Computed values

G0W0 from r²SCAN + r²SCAN relaxation energies gives carbon replacing yttrium in YAG (Al₅O₁₂Y₃) in Ia-3d, cubic (remark: an unsure finite-size correction; the carriers may be the host's own; a charge may not be stable; the host's gap may be too narrow; not converged with the cell's size; not checked against measurements) a trap level Et − Ev (2-/3-) of 6.54 eV. DD-r²SCAN gives an interstitial hydrogen atom neighboring aluminum replacing hafnium in ferroelectric orthorhombic HfO₂ (in its lowest form at each charge) (remark: not checked against measurements) a trap level Et − Ev (0/2-) of 4.89 eV, a linear pressure coefficient of ε(0/-2) − E_VBM of 8 meV/GPa and a pressure coefficient of the energy separation from the (0/-2) level up to the CBM of 3 meV/GPa. hybrid DFT (HSE06) gives ruthenium replacing tungsten in O₃W in P2₁/c, monoclinic (remark: less sure for a partly filled d or f shell; the host's gap is unsure) a trap level Et − Ev (0/-) of 1.34 eV, a trap depth Ec − Et (0/-) of 1.77 eV, a trap level Et − Ev (-/2-) of 2.02 eV and a trap depth Ec − Et (-/2-) of 1.09 eV. DFT (r2SCAN) predicts that nickel replacing aluminum in AlN (in its lowest form at each charge) (remark: not checked against measurements) has a trap level Et − Ev (0/-) of 2.03 eV, a linear pressure coefficient of ε(0/-1) − E_VBM of 12 meV/GPa and a pressure coefficient of the energy separation from the (0/-1) level up to the CBM of 30 meV/GPa. hybrid DFT (HSE06) gives B on C's site in 4H-SiC in P63mc (on the quasi-cubic site of C, net spin 2 μB at charge +1 and 1 μB at charge 0) a trap level Et − Ev (+/0) of 0.10 eV and a trap depth Ec − Et (+/0) of 3.04 eV. r²SCAN with HSE06 band edges gives Co on Cu's site in Cu2O in Pn-3m (remark: spin-orbit coupling matters here, and is left out; less sure for a partly filled d or f shell; this method missed its lab check) a trap level Et − Ev (+/0) of 0.79 eV and a trap depth Ec − Et (+/0) of 1.24 eV. dielectric-dependent range-separated hybrid r²SCAN gives Si_N (inner site) in free-standing monolayer WSi₂N₄ (remark: the same atoms are lower as another defect; such values missed their lab check) a trap level Et − Ev (0/-) of 0.96 eV, a trap depth Ec − Et (0/-) of 2.30 eV and a (0/-1) transition level referenced to vacuum of -4.83 eV. hybrid DFT (HSE06) gives Sb on Si's site next to a vacancy of Si in diamond cubic Si in Fd-3m (net spin 1 μB at charge 0 and 0 μB at charge -1, in a metastable form at charge 0) (remark: the spin is unsure; may be a broken-symmetry spin state; it has rearranged away from the named sites) a trap level Et − Ev (0/-) of 0.74 eV and a trap depth Ec − Et (0/-) of 0.40 eV. HSEsol predicts that fluorine replacing oxygen in baddeleyite (O₂Zr) (in its lowest form at each charge) (remark: not checked against measurements) has a trap level Et − Ev (+/0) of 5.12 eV, a linear pressure coefficient of ε(+1/0) − E_VBM of 23 meV/GPa and a pressure coefficient of the energy separation from the (+1/0) level up to the CBM of -16 meV/GPa. rev-vdW-DF2 predicts that Au_S defect in a free-standing 2H-MoS₂ monolayer (remark: such values missed their lab check) has a trap level Et − Ev (+/0) of 0.70 eV, a trap depth Ec − Et (+/0) of 1.03 eV, a (+1/0) transition level referenced to vacuum of -5.46 eV, a trap level Et − Ev (0/-) of 1.66 eV, a trap depth Ec − Et (0/-) of 0.07 eV and a (0/-1) transition level referenced to vacuum of -4.50 eV. rev-vdW-DF2 predicts that a vanadium–vacancy pair, with V substituting for W and the vacancy on the S sublattice, in free-standing single-layer 2H-WS₂ (remark: such values missed their lab check) has a trap level Et − Ev (0/-) of 0.52 eV, a trap depth Ec − Et (0/-) of 1.34 eV, a (0/-1) transition level referenced to vacuum of -5.41 eV, a trap level Et − Ev (-/2-) of 2.67 eV, a trap depth Ec − Et (-/2-) of -0.80 eV and a (-1/-2) transition level referenced to vacuum of -3.26 eV. hybrid DFT (HSE06) gives the in-layer S interstitial in free-standing GaS monolayer (remark: the same atoms are lower as another defect; such values missed their lab check) a trap level Et − Ev (-/2-) of 3.62 eV, a trap depth Ec − Et (-/2-) of -0.38 eV and a (-1/-2) transition level referenced to vacuum of -3.15 eV. hybrid DFT (HSE06) predicts that N on O's site in amorphous In-Ga-Zn oxide (In:Ga:Zn = 2:1:3) (at an O site originally bonded to Zn at 1.98 Å, Zn at 2.08 Å, In at 2.17 Å, In at 2.22 Å) (remark: a learned potential made the glass; not checked against measurements, and a related check on crystals missed; one site in one model) has a trap level Et − Ev (+/-) of 1.42 eV. G0W0 from r²SCAN + r²SCAN+rVV10 relaxation energies predicts that germanium replacing tungsten in 2H-Se₂W (remark: not converged with the cell's size; not checked against measurements) has a trap level Et − Ev (-/2-) of 0.99 eV. DFT (r2SCAN) predicts that N on O's site in amorphous In-Ga-Zn oxide (In:Ga:Zn = 1:1:2) (at an O site originally bonded to Zn at 1.96 Å, Zn at 1.97 Å, Zn at 2.12 Å, In at 2.17 Å) (remark: a learned potential made the glass; not checked against measurements, and a related check on crystals missed; one site in one model) has a trap level Et − Ev (+/-) of 0.35 eV. hybrid DFT (HSE06) predicts that substitutional molybdenum in C in Fd-3m, cubic (remark: less sure for a partly filled d or f shell; the host's gap may be too narrow) has a trap level Et − Ev (+/0) of 0.76 eV and a trap depth Ec − Et (+/0) of 4.54 eV.